crystal & space group & system & functional & remark & result \\
\hline
Al$_8$DyMn$_4$ & I4/mmm & - & PBE & - & average volume per atom 15.1 A^3/atom \\
ordered Rb$_3$Ga$_{0.5}$Al$_{0.5}$O$_3$ & Cm & biaxially strained by -2.4% in the (001) plane & PBE & - & lattice parameter a 7.218 Å; lattice parameter b 11.40 Å; c 7.119 Å; calculated density 4.114 g/cc; average nearest-neighbor distance ⟨d$_{NN}$⟩ 2.240 Å; min. O–1NN distance 1.779 Å \\
LaNiAl2 & Cmmm & +0.75% biaxial strain in the (001) plane & PBEsol & - & density of states within about 0.2 eV of the Fermi energy 0.793 states/eV per atom; strain energy per atom 1.250 meV per atom; average in-plane stress (tensile positive) 1.278 GPa \\
MoNb$_2$O$_8$Ti & Cm & - & r²SCAN & not the ground state & density of states within about 0.4 eV of the Fermi energy 0.238 states/eV per atom; spin polarization ratio near the Fermi energy 32.01 %; maximum site-projected spin moment 1.318 μ_B \\